First-principles data

compound & symmetry & theory & N(E) within ~0.2 eV of E_F [states/eV per atom] \\
\hline
tetragonal Ir2YGeP & I4mm & AM05 & 0.345 \\